Formula  Space group  System  Method  Remark  Result
Ca2 Ni2 Zn1  No. 71  -  BLYP  -  mean density of states in a window of roughly ±0.4 eV centred on EF 0.540 states/eV per atom
ordered Cd0.875Hg0.125S0.875Se0.125  No. 8  neutral cadmium-site vacancy (V_Cd) (site 2 of 5), 32-atom cell, from the pure elements  OFR2  doubtful: it includes the strain energy of another functional's geometry  E_form 4.06 eV